Calculated properties

Formula & Symmetry & Method & Frequency of the highest optical mode at Γ in the computed cell [cm^-1] & Alloy formation enthalpy from the F-43m parent compounds CdSe and HgSe [meV per atom] \\
\hline
ordered Cd0.5Hg0.5Se & P-4m2, no. 115 & DFT-PBEsol & 182.8 & 4.418 \\